Calculated properties

Within r²SCAN on HSE06 geometries, Al on Zr's site in monoclinic ZrO2 [P21/c] (charge 0, spin 1/2, about C1 symmetry, nucleus: O with 1 Al at 1.86 Å and 2 Zr at 2.04 to 2.16 Å, 2.68 Å from the atom with the most spin) (remark: a lower, rearranged state exists; in a test radical the isotropic part was over 25% off the all-electron value) is found to have a ¹⁷O A_iso of -9.02 MHz and an axial component of the ¹⁷O hyperfine tensor, (A∥ − A_iso)/2 of -8.23 MHz.
An O atom occupying a N lattice site in aluminum nitride (charge 0, spin 1/2, about Cs symmetry, nucleus: O with 4 Al at 1.85 to 2.03 Å, part of the defect, 2.03 Å from the atom with the most spin) was studied in DD-PBE0 on HSE06 geometries (remark: this charge is never the stable one), where its ¹⁷O A_iso equals -254 MHz, its axial component of the ¹⁷O hyperfine tensor, (A∥ − A_iso)/2 equals -9.50 MHz, its oxygen-17 quadrupole coupling constant (QCC) equals -0.86 MHz and its atomic spin population (Voronoi partitioning) equals 0.108 electrons.
Al on Hf's site in monoclinic HfO2 [P21/c] (charge +1, spin 1, about C1 symmetry, nucleus: O with 3 Hf at 2.14 to 2.20 Å, 2.6 Å from the atom with the most spin) was studied in r²SCAN on HSE06 geometries (remark: a lower, rearranged state exists; in a test radical the isotropic part was over 25% off the all-electron value), where its ¹⁷O A_iso equals -43.4 MHz and its axial component of the ¹⁷O hyperfine tensor, (A∥ − A_iso)/2 equals -52.7 MHz.
Within PBEsol on HSE06 geometries, Cu on In's site in bixbyite In2O3 [Ia-3] (charge +1, spin 3/2, on the In site with 6 O at a mean 2.18 Å, about C1 symmetry, nucleus: O with 1 Cu at 2.07 Å and 3 In at 2.18 to 2.26 Å, 2.07 Å from the atom with the most spin) (remark: the ground state is unsure; not a gapped ground state in this method) is found to have a ¹⁷O A_iso of -13.3 MHz, an axial component of the ¹⁷O hyperfine tensor, (A∥ − A_iso)/2 of -7.47 MHz, an oxygen-17 quadrupole coupling constant (QCC) of 3.32 MHz and an atomic spin population (Voronoi partitioning) of 0.230 electrons.
A Mg atom occupying a Ga lattice site adjacent to an O-site vacancy in beta-gallium oxide [#12] (charge 0, spin 1/2, on the O site with 3 Ga at a mean 1.91 Å and the Ga site with 6 O at a mean 2.00 Å, about C1 symmetry, nucleus: O with 4 Ga at 1.87 to 2.07 Å, 1.87 Å from the atom with the most spin) was studied in r²SCAN on HSE06 geometries (remark: this charge is never the stable one; in a test radical the isotropic part was over 25% off the all-electron value), where its ¹⁷O A_iso equals -36.4 MHz and its axial component of the ¹⁷O hyperfine tensor, (A∥ − A_iso)/2 equals -6.82 MHz.
A vacancy of Ge in rutile GeO2 [P42/mnm] (charge -2, spin 1, about Ci symmetry, nucleus: O with 3 Ge at 1.86 to 1.93 Å, 2.55 Å from the atom with the most spin, mean of 2 alike) was studied in r²SCAN on HSE06 geometries (remark: in a test radical the isotropic part was over 25% off the all-electron value), where its ¹⁷O A_iso equals -2.61 MHz and its axial component of the ¹⁷O hyperfine tensor, (A∥ − A_iso)/2 equals -2.72 MHz.
A P atom occupying a Si lattice site adjacent to a P atom occupying a Si lattice site in low quartz (silica) (charge +1, spin 1/2, about C1 symmetry, nucleus: O with 1 P at 1.55 Å and 1 Si at 1.67 Å, 4.24 Å from the atom with the most spin) was studied in HSE06 (remark: this charge is never the stable one), where its ¹⁷O A_iso equals -5.83 MHz, its axial component of the ¹⁷O hyperfine tensor, (A∥ − A_iso)/2 equals -3.03 MHz, its oxygen-17 quadrupole coupling constant (QCC) equals -6.94 MHz, its nuclear quadrupole coupling asymmetry η equals 0.29, its atomic spin population (Voronoi partitioning) equals 0.016 electrons and its s-orbital spin population in the atom's PAW sphere equals 0.001 electrons.
Within PBEsol on HSE06 geometries, a Si atom occupying a Zn lattice site adjacent to a Zn-site vacancy in zinc oxide (charge +2, spin 1, about Cs symmetry, nucleus: O with 3 Zn at 1.88 to 1.92 Å, 3.44 Å from the atom with the most spin) is found to have a ¹⁷O A_iso of -4.57 MHz, an axial component of the ¹⁷O hyperfine tensor, (A∥ − A_iso)/2 of -8.17 MHz, an oxygen-17 quadrupole coupling constant (QCC) of 1.67 MHz and an atomic spin population (Voronoi partitioning) of 0.118 electrons.
A vacancy of O in α-Al2O3 [R-3c] (charge -1, spin 1/2, about C1 symmetry, nucleus: O with 4 Al at 1.84 to 2.04 Å, 2.04 Å from the atom with the most spin) was studied in r²SCAN on HSE06 geometries (remark: this charge is never the stable one; in a test radical the isotropic part was over 25% off the all-electron value), where its ¹⁷O A_iso equals -52.9 MHz and its axial component of the ¹⁷O hyperfine tensor, (A∥ − A_iso)/2 equals -5.76 MHz.
A Mg-site vacancy in magnesium oxide (charge +1, spin 3/2, about C2v symmetry, nucleus: O with 6 Mg at 2.07 to 2.14 Å, 2.94 Å from the atom with the most spin, mean of 8 alike) was studied in PBEsol on HSE06 geometries (remark: HSE06, which gave the structure, may spread the hole too far), where its ¹⁷O A_iso equals -0.36 MHz, its axial component of the ¹⁷O hyperfine tensor, (A∥ − A_iso)/2 equals -1.87 MHz, its oxygen-17 quadrupole coupling constant (QCC) equals -0.59 MHz and its atomic spin population (Voronoi partitioning) equals 0.040 electrons.
Within PBEsol on HSE06 geometries, a Ti atom occupying a Hf lattice site in HZO [#7] (polar orthorhombic phase, Hf and Zr in alternate (001) planes, charge -2, spin 1, about C1 symmetry, nucleus: O with 2 Zr at 2.09 to 2.21 Å, 1 Hf at 2.13 Å and 1 Ti at 2.26 Å, 2.26 Å from the atom with the most spin) is found to have a ¹⁷O A_iso of 1.03 MHz, an axial component of the ¹⁷O hyperfine tensor, (A∥ − A_iso)/2 of -1.20 MHz, an oxygen-17 quadrupole coupling constant (QCC) of -1.29 MHz and an atomic spin population (Voronoi partitioning) of 0.038 electrons.
A Zn-on-Ga antisite in IGZO [#10] (Ga and Zn ordered in rows, charge 0, spin 1/2, about Cs symmetry, nucleus: O with 1 Zn at 2.00 Å and 3 In at 2.16 to 2.17 Å, 2.89 Å from the atom with the most spin, mean of 2 alike) was studied in PBEsol on HSE06 geometries, where its ¹⁷O A_iso equals -5.91 MHz, its axial component of the ¹⁷O hyperfine tensor, (A∥ − A_iso)/2 equals -8.30 MHz and its atomic spin population (Voronoi partitioning) equals 0.052 electrons.
A P atom occupying a Si lattice site in hafnon (hafnium silicate) (charge -2, spin 1/2, about C1 symmetry, nucleus: O with 1 Si at 1.67 Å and 2 Hf at 2.10 to 2.12 Å, 2.72 Å from the atom with the most spin) was studied in PBEsol on HSE06 geometries (remark: this charge is never the stable one), where its ¹⁷O A_iso equals -16.9 MHz, its axial component of the ¹⁷O hyperfine tensor, (A∥ − A_iso)/2 equals -1.92 MHz, its oxygen-17 quadrupole coupling constant (QCC) equals -2.12 MHz and its atomic spin population (Voronoi partitioning) equals 0.014 electrons.
An O-on-N antisite adjacent to a Si-site vacancy in sinoite (disilicon dinitride oxide) (charge -2, spin 1/2, about C1 symmetry, nucleus: O with 2 Si at 1.62 Å, part of the defect, 3.04 Å from the atom with the most spin) was studied in HSE06, where its ¹⁷O A_iso equals 2.01 MHz, its axial component of the ¹⁷O hyperfine tensor, (A∥ − A_iso)/2 equals -0.24 MHz, its oxygen-17 quadrupole coupling constant (QCC) equals -4.94 MHz, its nuclear quadrupole coupling asymmetry η equals 0.33 and its atomic spin population (Voronoi partitioning) equals -0.001 electrons.
A vacancy of Ti in rutile TiO2 [P42/mnm] (charge -3, spin 1/2, about C1 symmetry, nucleus: O with 2 Ti at 1.98 to 1.99 Å, with the most spin) was studied in HSE06 (remark: this charge is never the stable one), where its ¹⁷O A_iso equals -44.3 MHz, its axial component of the ¹⁷O hyperfine tensor, (A∥ − A_iso)/2 equals -127 MHz, its oxygen-17 quadrupole coupling constant (QCC) equals -14.5 MHz, its nuclear quadrupole coupling asymmetry η equals 0.37, its atomic spin population (Voronoi partitioning) equals 0.869 electrons and its s-orbital spin population in the atom's PAW sphere equals 0.012 electrons.
A Ge atom occupying a Si lattice site adjacent to an O atom occupying a N lattice site in beta-silicon nitride (charge 0, spin 1/2, on the N site with 3 Si at a mean 1.73 Å, about Cs symmetry, nucleus: O with 2 Si at 1.64 Å, part of the defect, 3.21 Å from the atom with the most spin) was studied in HSE06 (remark: this charge is never the stable one), where its ¹⁷O A_iso equals 0.33 MHz, its axial component of the ¹⁷O hyperfine tensor, (A∥ − A_iso)/2 equals -0.13 MHz, its oxygen-17 quadrupole coupling constant (QCC) equals -5.66 MHz, its nuclear quadrupole coupling asymmetry η equals 0.21 and its atomic spin population (Voronoi partitioning) equals 0.000 electrons.
Within HSE06, an O self-interstitial in bixbyite yttrium oxide (charge +1, spin 1/2, about C1 symmetry, nucleus: O with 1 O at 1.32 Å and 3 Y at 2.29 to 2.97 Å, part of the defect and with the most spin) is found to have a ¹⁷O A_iso of -44.8 MHz, an axial component of the ¹⁷O hyperfine tensor, (A∥ − A_iso)/2 of -93.6 MHz, an oxygen-17 quadrupole coupling constant (QCC) of 15.1 MHz, a nuclear quadrupole coupling asymmetry η of 0.81, an atomic spin population (Voronoi partitioning) of 0.527 electrons and a s-orbital spin population in the atom's PAW sphere of 0.009 electrons.